{"compound": "C6H18SSi2", "space_group": "C2/c", "method": "EV93", "average electron effective mass [mₑ]": 0.59}